{"compound": "C₁₀H₁₈Br₂N₄S₂Sn", "space_group": "P-1, No. 2", "system": "at 2 GPa", "method": "rVV10", "calculated electronic band gap [eV]": 3.2}
{"compound": "AuGaOS", "space_group": "P21/c", "method": "M06-HF", "calculated electronic band gap [eV]": 9.1}
{"compound": "Hf3PdSi3", "space_group": "C2/m", "method": "GGA-PBEsol", "calculated electronic band gap [eV]": 0.0}
{"compound": "Nb₄Hf", "space_group": "C2/m, No. 12", "method": "r²SCAN", "calculated electronic band gap [eV]": 0.0}